DFT results

formula, space group, case, functional, remark, E_form [eV]
Y8P3S4, C2/m, "neutral vacancy on the phosphorus sublattice (V_P) (site 1 of 2), 30-atom simulation cell, with respect to the elemental phases", LDA, doubtful: it includes the strain energy of another functional's geometry, 4.21
Hf5ZrC6, P-3m1, "neutral vacancy on the carbon sublattice (V_C) (site 1 of 3), 36-atom simulation cell, with respect to the elemental phases", r2SCAN, -, 1.26